Simulation summary

- hexagonal elemental ruthenium (P63/mmc), pair of boron and nitrogen interstitials, 96-site supercell, B–N distance 4.30 Å, no shared host neighbors, B coordinated by 6 Ru and N by 6 Ru: r2SCAN (remark: not checked against measurements; may not be converged with the cell's size; may not be converged with the k-mesh) Eb (positive if bound) 0.029 eV
- Cu (Fm-3m), Ta-F pair (Ta on Cu's site and F on Cu's site), 108-site supercell, 4.44 Å apart, on lattice sites 4.37 Å apart, sharing 1 host neighbour: RPBE on rescaled r2SCAN geometries (remark: the same calculation in r2SCAN missed its lab check on indium's pairs in Cu and Ag; the interaction reaches far, so further shells and periodic images may matter) Eb (positive if bound) 0.076 eV